Formula, System, Theory, Remark, "per-molecule reaction energy ΔE_r (from the uncoated surface and gaseous reactant, ΔE_r < 0 favorable) [eV]"
bare rutile SnO2(110), "ordered monolayer of the carboxylic acid C8H8O2 (R-COOH → RCOO* + H*, R = benzyl, H* on a surface anion), 2.33 molecules per nm², 1 per cell", r2SCAN+rVV10 on rev-vdW-DF2 geometries, not checked against measurements; sensitive to the slab's thickness, -3.43
clean β-Ga2O3 (010) surface, "ordered monolayer of the carboxylic acid C5H10O2 (R-COOH → RCOO* + H*, R = butyl, H* on a surface anion), 4.37 molecules per nm², 3 per cell", BEEF-vdW on rev-vdW-DF2 geometries, "not checked against measurements; the uncoated surface has a lower, rebuilt form", -2.24